Calculated properties

With r²SCAN, we obtain for P replacing B in c-BN (charge-neutral) a d(P–N) to the closest N atom of 1.65 Å, a P–N stretching force constant for the nearest N atom of 23.1 eV/Å², a d(P–N) for the 2nd–3rd nearest N atoms of 1.67 Å, a radial force constant k_r between P and each of the 2nd to 3rd closest neighbouring N atoms of 20.6 eV/Å², a 4th shortest P–N interatomic distance of 1.85 Å and a bond-stretching force constant k between P and its 4th closest N atom of 2.2 eV/Å². Calculations on P replacing Si in beta-Si3N4 (charge state -1, P relaxed off-center, resembling an interstitial–vacancy pair) with r²SCAN yield a d(P–N) for the nearest N atom among the neighbours of P and of its original site of 1.72 Å, a longitudinal spring constant between phosphorus and its nearest nitrogen atom among the neighbors of its relaxed and initial positions of 14.4 eV/Å², a d(P–N) for the 2nd–3rd closest N neighboring P or its starting site of 1.77 Å, a P–N bond-stretching force constant k (2nd–3rd closest N among the neighbours of P and of its original site) of 9.9 eV/Å², a P–N distance (4th nearest N among the neighbors of P and of its original site) of 3.20 Å and a radial force constant for the 4th shortest P–N contact (counting N atoms neighbouring P or its unrelaxed site) of -0.8 eV/Å².